cadmium indium tin arsenide (CdIn2SnAs4) (I-42m) by DFT-r2SCAN => bulk elastic modulus 56 GPa